First-principles data

We ran r2SCAN on an O atom (bonded to 4 In; 2.90 Å from the defect) at interstitial H (charge +1; as a hydroxyl; nearest metals Zn at 2.3 Å, In at 2.4 Å, In at 2.4 Å, In at 2.6 Å and In at 3.7 Å) in amorphous In-Zn-O with In:Zn = 5:1 (remark: such values missed their lab check; a learned potential made the glass) and found that its ¹⁷O QCC (C_Q) is -1.33 MHz and its asymmetry parameter of the nuclear quadrupole interaction is 0.79.

We ran LAK on r²SCAN geometries on an O atom (neighbours In at 2.16 Å (which has 6 O), In at 2.19 Å (6 O), In at 2.19 Å (4 O), In at 2.35 Å (6 O); 2.59 Å from the defect) at interstitial H (charge -1; as H on metal; nearest metals In at 1.9 Å, In at 2.7 Å, In at 2.9 Å, In at 3.1 Å and In at 3.2 Å) in In2O3 in the amorphous phase (remark: such values missed their lab check; a learned potential made the glass; usually not the lowest form at this charge; the sign means little, as η is near 1) and found that its ¹⁷O QCC (C_Q) is 0.91 MHz and its asymmetry parameter of the nuclear quadrupole interaction is 0.97.

When an O atom (bonded to 2 In and 1 Zn; 3.86 Å from the defect) at an O vacancy (charge 0; the missing O was bonded to 1 In, 1 Ga and 2 Zn; nearest metals Ga at 1.5 Å, Zn at 1.7 Å, Zn at 2.1 Å, In at 2.4 Å and Zn at 3.4 Å) in amorphous In-Ga-Zn oxide (In:Ga:Zn = 4:2:3) is calculated with HSE06 on r²SCAN geometries (remark: such values missed their lab check; a learned potential made the glass), the ¹⁷O QCC (C_Q) is 6.11 MHz.

We ran HSE06 on r²SCAN geometries on an O atom (bonded to 1 In, 1 Ga and 1 Zn; 3.25 Å from the defect) at an O vacancy holding two H (charge 0; as one H on metal and a hydroxyl; the missing O was bonded to 2 In and 1 Ga; nearest metals Ga at 1.9 Å, In at 2.3 Å, In at 2.5 Å, Zn at 3.2 Å and Zn at 3.8 Å) in amorphous In-Ga-Zn oxide (In:Ga:Zn = 5:1:6) (remark: such values missed their lab check; a learned potential made the glass; it may ionize in a larger cell) and found that its ¹⁷O QCC (C_Q) is 4.09 MHz.

When an O atom (bonded to 4 Zn; 3.94 Å from the defect) at interstitial H (charge +1; as a hydroxyl; nearest metals Ga at 2.4 Å, Zn at 2.4 Å, Zn at 2.5 Å, Zn at 2.9 Å and Zn at 3.0 Å) in amorphous Ga-Zn-O with Ga:Zn = 1:2 is calculated with HSE06 on r²SCAN geometries (remark: such values missed their lab check; a learned potential made the glass; includes a lasting rearrangement of the glass), the ¹⁷O QCC (C_Q) is -1.71 MHz.

We ran LAK on r²SCAN geometries on an O atom (bonded to 1 Ga and 2 Zn; to 1 Ga and 3 Zn without the defect; 2.81 Å from the defect) at an O vacancy holding one H (charge -1; as H on metal; the missing O was bonded to 1 Ga and 3 Zn; nearest metals Zn at 1.7 Å, Ga at 1.8 Å, Zn at 2.1 Å, Zn at 2.1 Å and Ga at 3.4 Å) in amorphous In-Ga-Zn-O (In:Ga:Zn = 1:3:6) (remark: such values missed their lab check; a learned potential made the glass; it may ionize in a larger cell; metals trap two of the electrons, and in HSE06 such forms are almost never as stable as charge +1) and found that its ¹⁷O QCC (C_Q) is 3.94 MHz.

We ran LAK on r²SCAN geometries on an O atom (bonded to 2 In and 2 Zn; 3.18 Å from the defect) at an O vacancy (charge +2; the missing O was bonded to 2 In and 2 Zn; nearest metals Zn at 2.1 Å, Zn at 2.3 Å, In at 2.4 Å, In at 2.4 Å and Zn at 2.8 Å) in amorphous In-Zn-O with In:Zn = 1:2 (remark: such values missed their lab check; a learned potential made the glass; includes a lasting rearrangement of the glass) and found that its ¹⁷O QCC (C_Q) is -2.44 MHz.

When an O atom (bonded to 3 In at 2.05 to 2.22 Å) in amorphous In-Ga-O with In:Ga = 3:1 (defect-free, quenched sample 8) is calculated with r2SCAN (remark: such values missed their lab check; a learned potential made the glass), the ¹⁷O QCC (C_Q) is 4.97 MHz and the asymmetry parameter of the nuclear quadrupole interaction is 0.70.

We ran HSE06 on r²SCAN geometries on an O atom (bonded to 1 Ga and 2 Zn; 3.13 Å from the defect) at an O vacancy holding one H (charge +1; as H on metal; the missing O was bonded to 1 Ga and 3 Zn; nearest metals Zn at 2.0 Å, Zn at 2.0 Å, Ga at 2.1 Å, Zn at 2.1 Å and Ga at 3.2 Å) in amorphous Ga-Zn-O with Ga:Zn = 1:1 (remark: such values missed their lab check; a learned potential made the glass) and found that its ¹⁷O QCC (C_Q) is 4.67 MHz.

When an O atom (bonded to 2 In and 2 Ga; 2.31 Å from the defect) at interstitial H (charge +1; as a hydroxyl; nearest metals In at 2.5 Å, In at 2.5 Å, Ga at 2.5 Å, Ga at 2.5 Å and In at 2.9 Å) in amorphous In-Ga-Zn-O (In:Ga:Zn = 2:1:1) is calculated with HSE06 on r²SCAN geometries (remark: such values missed their lab check; a learned potential made the glass), the ¹⁷O QCC (C_Q) is -3.22 MHz.

When an O atom (bonded to 3 Ga; 2.43 Å from the defect) at an O vacancy with one H 2.6 Å away (charge -1; as H on metal; the missing O was bonded to 4 Ga; the metals nearest to the vacant site are Ga at 1.5 Å, Ga at 1.8 Å, Ga at 2.3 Å, Ga at 2.3 Å and Ga at 3.3 Å) in Ga2O3 in the amorphous phase is calculated with HSE06 on r²SCAN geometries (remark: such values missed their lab check; a learned potential made the glass; metals trap two of the electrons), the ¹⁷O QCC (C_Q) is 4.51 MHz.

We ran LAK on r²SCAN geometries on an O atom (bonded to 3 In and 1 Ga; 3.04 Å from the defect) at interstitial H (charge -1; as a hydroxyl; nearest metals In at 2.1 Å, In at 2.4 Å, In at 2.4 Å, In at 2.7 Å and In at 2.8 Å) in amorphous In-Ga-O with In:Ga = 2:1 (remark: such values missed their lab check; a learned potential made the glass; the structure isn't a minimum in HSE06; it may ionize in a larger cell; metals trap two of the electrons, and in HSE06 such forms are almost never as stable as charge +1) and found that its ¹⁷O QCC (C_Q) is -1.52 MHz.

We ran LAK on r²SCAN geometries on an O atom (of a hydroxyl; neighbours Ga at 1.92 Å (which has 5 O), In at 2.21 Å (6 O); H at 0.968 Å; 0.97 Å from the defect) at interstitial H (charge -1; as a hydroxyl; nearest metals Ga at 2.4 Å, In at 2.8 Å, Zn at 2.9 Å, Zn at 3.0 Å and Ga at 3.6 Å) in amorphous In-Ga-Zn-O (In:Ga:Zn = 3:2:1) (remark: such values missed their lab check; a learned potential made the glass; it may ionize in a larger cell; metals trap two of the electrons, and in HSE06 such forms are almost never as stable as charge +1; includes a lasting rearrangement of the glass; the sign means little, as η is near 1) and found that its ¹⁷O QCC (C_Q) is 6.87 MHz and its asymmetry parameter of the nuclear quadrupole interaction is 0.96.

We ran HSE06 on r²SCAN geometries on an O atom (bonded to 3 Ga and 1 Zn at 1.90 to 2.29 Å) in amorphous Ga-Zn oxide (Ga:Zn = 5:1) (defect-free, quenched sample 7) (remark: such values missed their lab check; a learned potential made the glass) and found that its ¹⁷O QCC (C_Q) is -3.74 MHz.

When an O atom (bonded to 1 In and 3 Ga; to 1 In and 2 Ga without the defect; 3.19 Å from the defect) at interstitial H (charge -1; as a hydroxyl; nearest metals Ga at 2.4 Å, Ga at 2.7 Å, In at 2.7 Å, Ga at 2.8 Å and In at 3.2 Å) in amorphous In-Ga-O with In:Ga = 1:5 is calculated with HSE06 on r²SCAN geometries (remark: such values missed their lab check; a learned potential made the glass; it may ionize in a larger cell; metals trap two of the electrons, and in HSE06 such forms are almost never as stable as charge +1), the ¹⁷O QCC (C_Q) is 4.74 MHz.

We ran HSE06 on r²SCAN geometries on an O atom (of a hydroxyl; neighbours Ga at 1.88 Å (which has 4 O), Zn at 2.15 Å (5 O), In at 2.32 Å (6 O); H at 1.023 Å; 1.02 Å from the defect) at interstitial H (charge +1; as a hydroxyl; nearest metals In at 2.5 Å, Ga at 2.6 Å, Zn at 2.6 Å, In at 2.6 Å and In at 2.7 Å) in amorphous In-Ga-Zn-O (In:Ga:Zn = 3:1:1) (remark: such values missed their lab check; a learned potential made the glass) and found that its ¹⁷O QCC (C_Q) is -3.80 MHz and its asymmetry parameter of the nuclear quadrupole interaction is 0.75.

When an O atom (bonded to 3 Ga at 1.86 to 2.00 Å) in amorphous In-Ga-O with In:Ga = 1:2 (defect-free, quenched sample 5) is calculated with r2SCAN (remark: such values missed their lab check; a learned potential made the glass), the ¹⁷O QCC (C_Q) is 4.13 MHz and the asymmetry parameter of the nuclear quadrupole interaction is 0.64.

When an O atom (bonded to 2 In, 1 Ga and 1 Zn; 3.03 Å from the defect) at interstitial H (charge +1; as a hydroxyl; nearest metals Zn at 2.4 Å, Zn at 2.5 Å, In at 2.6 Å, Ga at 2.6 Å and Ga at 2.8 Å) in amorphous In-Ga-Zn oxide (In:Ga:Zn = 4:1:1) is calculated with LAK on r²SCAN geometries (remark: such values missed their lab check; a learned potential made the glass), the ¹⁷O QCC (C_Q) is 1.83 MHz.

When an O atom (bonded to 1 In and 3 Ga; to 3 Ga without the defect; 3.44 Å from the defect) at an O vacancy (charge +2; the missing O was bonded to 2 In and 2 Zn; nearest metals In at 1.8 Å, Zn at 2.0 Å, Zn at 2.3 Å, In at 3.0 Å and Ga at 3.3 Å) in amorphous In-Ga-Zn oxide (In:Ga:Zn = 2:3:1) is calculated with r2SCAN (remark: such values missed their lab check; a learned potential made the glass), the ¹⁷O QCC (C_Q) is 2.86 MHz and the asymmetry parameter of the nuclear quadrupole interaction is 0.62.

We ran LAK on r²SCAN geometries on an O atom (bonded to 1 In and 2 Ga; 2.35 Å from the defect) at an O vacancy holding one H (charge -1; as H on metal; the missing O was bonded to 2 In, 1 Ga and 1 Zn; nearest metals In at 1.7 Å, Ga at 2.0 Å, In at 2.4 Å, Zn at 2.7 Å and Zn at 3.4 Å) in low-density a-InGaZnO4 model with ρ = 4.75 g·cm⁻³ (remark: such values missed their lab check; a learned potential made the glass; it may ionize in a larger cell; metals trap two of the electrons, and in HSE06 such forms are almost never as stable as charge +1) and found that its ¹⁷O QCC (C_Q) is -5.47 MHz.

When an O atom (bonded to 1 In and 2 Ga; 3.11 Å from the defect) at interstitial H (charge -1; as a hydroxyl; nearest metals Ga at 2.2 Å, Ga at 2.7 Å, Ga at 2.7 Å, Ga at 2.8 Å and In at 3.0 Å) in amorphous In-Ga-Zn-O (In:Ga:Zn = 1:4:1) is calculated with LAK on r²SCAN geometries (remark: such values missed their lab check; a learned potential made the glass; metals trap two of the electrons, and in HSE06 such forms are almost never as stable as charge +1; includes a lasting rearrangement of the glass), the ¹⁷O QCC (C_Q) is 4.32 MHz.

We ran r2SCAN on an O atom (bonded to 2 In, 1 Ga and 1 Zn at 1.86 to 2.20 Å) in amorphous In-Ga-Zn-O (In:Ga:Zn = 2:1:2) (defect-free, quenched sample 5) (remark: such values missed their lab check; a learned potential made the glass) and found that its ¹⁷O QCC (C_Q) is -1.59 MHz and its asymmetry parameter of the nuclear quadrupole interaction is 0.86.

We ran HSE06 on r²SCAN geometries on an O atom (bonded to 2 Ga and 1 Zn at 1.82 to 2.01 Å) in amorphous In-Ga-Zn oxide (In:Ga:Zn = 2:1:3) (defect-free, quenched sample 3) (remark: such values missed their lab check; a learned potential made the glass) and found that its ¹⁷O QCC (C_Q) is 5.66 MHz.

When an O atom (bonded to 2 Ga and 1 Zn; 3.87 Å from the defect) at an O vacancy (charge +2; the missing O was bonded to 3 Ga; nearest metals Ga at 1.9 Å, Ga at 2.1 Å, Ga at 2.4 Å, Ga at 3.3 Å and Ga at 3.3 Å) in amorphous In-Ga-Zn-O (In:Ga:Zn = 1:3:2) is calculated with LAK on r²SCAN geometries (remark: such values missed their lab check; a learned potential made the glass; includes a lasting rearrangement of the glass), the ¹⁷O QCC (C_Q) is 5.20 MHz.